When SmCuSn (P63mc) is calculated with DFT-PBEsol, the formation energy per atom is -0.50 eV per atom.
When Fe2CuNi (R-3m) is calculated with PW91, the density of states within about 0.2 eV of the Fermi energy is 0.848 states/eV per atom, the average electron speed at the Fermi level is 3.324 10⁵ m/s, the spin polarisation near the Fermi level is -42.97 % and the maximum spin magnetic moment on a single atom is 2.400 μB.
When Y<sub>2</sub>PN (P4/mmm, no. 123) is calculated with optB88-vdW, the incompressibility is 109 GPa.
We ran GFN1-xTB (tight binding) on ordered TiS<sub>1.5</sub>Se<sub>0.5</sub> (P3m1, no. 156) (remark: doubtful: it relaxed to a cell whose proportions differ from the given one's by over 8%) and found that its computed energy band gap is 0.00 eV.
When SnGeSi2O8 (Pmmm) is calculated with DFT-HSE06, the computed energy band gap is 3.68 eV.
We ran PET-OMat-S (machine-learned potential) on Ba<sub>2</sub>VNiO<sub>6</sub> (P4/mmm, no. 123) (remark: without LO-TO splitting) and found that its top zone-centre optical mode is 603 1/cm.
We ran DFT-PBEsol on a sheet of W2Se3S (remark: doubtful) and found that its ionization energy is 5.11 eV.
We ran rev-vdW-DF2 on CdSnI4 (C2/m) and found that its average distance from the I site to its 3 nearest neighbors is 3.108 Å.
We ran DFT-PBE on W<sub>2</sub>CoB<sub>2</sub> (Immm, no. 71) (+1% [100] uniaxial strain, lateral dimensions fixed) and found that its density of states within about 0.2 eV of the Fermi energy is 0.484 states/eV per atom.
We ran DFT-PBEsol on HfNiTi<sub>2</sub>Si<sub>4</sub> (P4/mmm, no. 123) and found that its average volume per atom is 14.1 Å³ per atom.
Experiment gives Fe3Sn (D0_19, P63/mmc) an ordered moment of 2.27 μB (for Fe, 77 K). We ran DFT-PBEsol on Fe3Sn (P63/mmc) (spins ferromagnetic) and found that its density of states within about 0.2 eV of the Fermi energy is 0.639 states/eV per atom, its spin polarisation near the Fermi level is -5.04 % and its maximum spin magnetic moment on a single atom is 2.272 μB.
We ran PBE+U on CuSe (P4<sub>2</sub>/mmc, no. 131) and found that its density of states within about 0.2 eV of the Fermi energy is 0.359 states/eV per atom and its average electron speed at the Fermi level is 7.857 10⁵ m/s.